Simulation summary

[optPBE-vdW] Nb16ZrV [C2/m] (remark: doubtful: it includes the strain energy of another functional's geometry): enthalpy of mixing ΔH_mix from the I4/mmm end members Nb8V and Nb8Zr = 11.69 meV per atom